DFT results

At the ωB97X-D3(BJ) level, gaseous W(CO)5⁻ (doublet, anion of: pentacarbonyltungsten) shows a shortest W–C bond length (central atom to ligand) of 1.946 angstrom, a center-to-ligand d$_{max}$(W–C) of 2.038 angstrom, a minimum bond angle θ(C–W–C) of 90 ° and a maximum C–W–C valence angle of 171 °.

At the ωB97X-D3(BJ) level, gaseous WCp2H2⁻ (doublet, anion of: bis(cyclopentadienyl)dihydridotungsten) (remark: the ion is at best metastable) shows a shortest W–C bond length (central atom to ligand) of 2.147 angstrom, a center-to-ligand d$_{max}$(W–C) of 2.850 angstrom, a distance between the central W atom and a coordinating H atom of 1.743 angstrom, a Cp–W–Cp bond angle of 129 °, a ∠(Cp–W–H)_min of 108 ° and a max ∠(Cp–W–H) of 112 °.

At the ωB97X-D3(BJ) level, gaseous WMe5 (name: pentamethyltungsten) shows a shortest W–C bond length (central atom to ligand) of 2.085 angstrom, a center-to-ligand d$_{max}$(W–C) of 2.129 angstrom, a minimum bond angle θ(C–W–C) of 80 ° and a maximum C–W–C valence angle of 134 °.

At the ωB97X-D3(BJ) level, gaseous W(C6H6)(CO)2 (name: (benzene)dicarbonyltungsten) shows a shortest W–C bond length (central atom to ligand) of 1.995 angstrom, a center-to-ligand d$_{max}$(W–C) of 2.301 angstrom, a θ(C–W–C) of 90 ° and a C-W-C6H6 angle of 125 degrees.

According to ωB97X-D3(BJ), gaseous W(C6H6)(CO)2⁺ (doublet, cation of: (benzene)dicarbonyltungsten) has a shortest W–C bond length (central atom to ligand) of 2.069 angstrom, a center-to-ligand d$_{max}$(W–C) of 2.331 angstrom, a θ(C–W–C) of 102 ° and a C-W-C6H6 angle of 128 degrees.

At the ωB97X-D3(BJ) level, gaseous W(CO)4(OH2) (name: aquatetracarbonyltungsten) shows a shortest W–C bond length (central atom to ligand) of 1.945 angstrom, a center-to-ligand d$_{max}$(W–C) of 2.040 angstrom, a distance between the central W atom and a coordinating O atom of 2.243 angstrom, a minimum bond angle θ(C–W–C) of 85 °, a maximum C–W–C valence angle of 170 ° and a min ∠C-W-O of 95 °.

According to ωB97X-D3(BJ), gaseous WCp⁻ (triplet, anion of: (cyclopentadienyl)tungsten) (remark: a ground state's spin is unsure) has a shortest W–C bond length (central atom to ligand) of 2.162 angstrom and a center-to-ligand d$_{max}$(W–C) of 2.347 angstrom.